Simulation summary

RPBE ΔSCF on r²SCAN+rVV10 geometries predicts that a surface Ir atom (bonded to 9 Ir, and to F of the adsorbate; 1.3 Å below the adsorbate-free surface's top heavy atom) beside intact adsorbed SiMe3F on Ir(111), with a quarter layer of O in fcc hollows (2×2) (coverage 0.98 per nm²) (remark: its lab check passed, but had no case like this) has a core-level Ir 4f7/2 binding energy (from the Fermi level, calibrated to one measured line) of 60.26 eV and a core-level Ir 4f7/2 binding-energy shift (relative to the substrate's own line) of -0.54 eV.